tetragonal GaCd2AgS4 (space group I-42m, No. 121) was studied in PBEsol, where its harmonic average of the effective mass of holes over crystal directions equals 0.377 mₑ, its G_VRH equals 19.59 GPa, its E_VRH equals 53.49 GPa, its C11 equals 82.69 GPa and its C12 equals 59.15 GPa.
Within r2SCAN, Hf3Zr3FeSe2 (space group P31m) is found to have a volume of 19.0 Å^3/atom.
Within r2SCAN+rVV10, a 2D form of monoclinic MoVPtSe6 (space group Cm, No. 8) (2 layers thick) is found to have a cleavage energy of 0.49 J m⁻².
Within optB88-vdW, a (110) thin film of Pd5Sc4Ca (thickness t ≈ 9 Å (ordered-cell indices)) is found to have an E_vac − EF of 3.51 eV.
Within LDA+U, a Co_Ge center in CaIrO3-type magnesium metagermanate (substituted fraction x = 1/6) is found to have a cell spin magnetic moment of 3 μB and a largest single-site spin moment (m_max) of 2.468 μB.
Within PBEsol, In2Ga2AsSb3 (space group P3m1) is found to have a formation energy of -0.06 eV/atom.
Within PBEsol+D3(BJ), Zn2GeSiAs4 (space group I-4) is found to have a CBM effective mass of 0.16 mₑ.
Within PBEsol, Fe3Al2B2 (space group Cmmm) is found to have a formation energy of -0.44 eV/atom.